Computed values

With r2SCAN+rVV10, we obtain for inverse spinel dizinc stannate (space group Imma, no. 74) a net magnetization of 0.00 Bohr magnetons per atom.
With r2SCAN+rVV10, we obtain for NbSe3 (niobium triselenide) (space group P21/m, no. 11) a bulk modulus K of 45 GPa.
Calculations on germanium at the bismuth position in La4Bi2O9 (space group P1, no. 1) with the study of a defect (r2SCAN, against HSE06's band edges) yield a ΔH_f of the defect at E_F = E_VBM + E_g/2 in its most favorable growth limit of 1.19 eV.
With r2SCAN+rVV10, we obtain for the (120) face of Cd4OS3 (space group Pmn21, no. 31) an E_vac − E_VBM (semilocal DFT) of 6.30 eV and a semilocal EA of 5.15 eV.
Calculations on Mg2Ge3O8 (space group P63mc, no. 186) with HSE06 hybrid DFT yield an atomic volume of 10.2 A^3/atom.
With r2SCAN meta-GGA, we obtain for the (3-2-12) surface of CrSi15N32 (space group R-3) (remark: may be polar) a surface formation energy of 2.99 J/m².
With r2SCAN meta-GGA, we obtain for the (131) surface of Hf5ZrN6 (space group C2/m) a surface formation energy of 1.63 J/m².
With r2SCAN meta-GGA, we obtain for interstitial nitrogen in B2 MnNi a binding energy of an extra nitrogen atom to the host lattice of -0.38 eV, a ΔV on adding one N atom of 7.4 Å^3 and a change in total magnetization of the cell upon insertion of one N atom of -2.27 μB.